{"formula": "tetragonal ditungsten nitride", "sg": "I41/amd, tetragonal", "case": "vacancies created by randomly removing N atoms, 19% of N sites, equivalent to 6.2 per 100 total lattice sites", "xc": "r²SCAN on PBEsol geometries", "g(EF), electronic density of states per atom at the Fermi level [states/(eV atom)]": 0.45}
{"formula": "cubic CaAl2", "sg": "Fd-3m, cubic", "case": "atomic site-swapping disorder, chemical long-range order 0.76 on a scale from 0 for random to 1 for ordered", "xc": "GGA-PBEsol", "g(EF), electronic density of states per atom at the Fermi level [states/(eV atom)]": 0.50, "per-atom energy increase over the pristine crystal [eV atom⁻¹]": 0.132}
{"formula": "NiAl", "sg": "Pm-3m", "case": "free-standing 1.21 nm thick (110) film, 6 atomic layers, with 8.6 O atoms/nm² adsorbed in an ordered layer on the top face", "xc": "RPBE on rescaled r²SCAN geometries", "density of states at the Fermi energy per conductor atom [states/(eV atom)]": 0.388}
{"formula": "cubic metallic silver", "sg": "Fm-3m, cubic", "case": "freestanding nanowire (growth direction [110], diameter 1.03 nm), periodic cell containing 14 atoms", "xc": "PBEsol + non-self-consistent spin-orbit coupling on rescaled r²SCAN geometries", "g(EF), electronic density of states per atom at the Fermi level [states/(eV atom)]": 0.258}
{"formula": "cubic cobalt monoaluminide", "sg": "Pm-3m, cubic", "case": "isolated 1.87 nm thick (111) slab, atomic layers: 23, termination: Al on both faces", "xc": "r²SCAN on rescaled PBEsol geometries", "g(EF), electronic density of states per atom at the Fermi level [states/(eV atom)]": 0.414}
{"formula": "RhAl", "sg": "Pm-3m", "case": "free-standing 1.12 nm thick (111) film, 13 atomic layers, both faces Al-terminated", "xc": "r²SCAN", "g(EF), electronic density of states per atom at the Fermi level [states/(eV atom)]": 0.458}
{"formula": "cubic cobalt monosilicide", "sg": "P213, cubic", "case": "random distribution of interstitial carbon, 3.1 defects per 100 lattice sites", "xc": "GGA-PBEsol", "remark": "the interstitials may not be on their most stable site", "g(EF), electronic density of states per atom at the Fermi level [states/(eV atom)]": 0.28}
{"formula": "tetragonal ditantalum silicide", "sg": "I4/mcm, tetragonal", "case": "atomic site-swapping disorder, chemical long-range order 0.74 on a scale from 0 for random to 1 for ordered", "xc": "r²SCAN on PBEsol geometries", "g(EF), electronic density of states per atom at the Fermi level [states/(eV atom)]": 0.55, "per-atom energy increase over the pristine crystal [eV atom⁻¹]": 0.264}